Calculated properties

Compound  Symmetry  Case  Functional  Remark  Result
rhombohedral Sc₄IrNi₂  R3̄m, No. 166  neutral missing Sc atom (V(Sc)) (7-fold site), 28-atom cell  HSEsol  -  DOS within ~0.4 eV of E_F 0.492 states/eV per atom
monoclinic ZnIn₅Te₈  C2, No. 5  neutral native Zn interstitial (Znᵢ), 28-atom cell  r2SCAN+D3(BJ)  doubtful: a reported test of magnetic order or of stability may not show what is said of it  DOS within ~0.4 eV of E_F 0.106 states/eV per atom
tetragonal ScFe₂Pt₉  P4/mmm, No. 123  neutral missing Pt atom (V(Pt)) (site 3 of 4), 24-atom cell  r2SCAN meta-GGA  not the ground state  DOS within ~0.4 eV of E_F 0.671 states/eV per atom; degree of spin polarisation around E_F -7.20 %; total spin magnetic moment of the cell 18.97 Bohr magnetons; highest spin magnetic moment among all atomic sites 3.614 Bohr magnetons
orthorhombic AgNiPtO₄  Imma, No. 74  neutral missing Ag atom (V(Ag)), 28-atom cell  r2SCAN meta-GGA  -  DOS within ~0.4 eV of E_F 0.284 states/eV per atom; degree of spin polarisation around E_F 58.70 %; total spin magnetic moment of the cell 3 Bohr magnetons; highest spin magnetic moment among all atomic sites 0.969 Bohr magnetons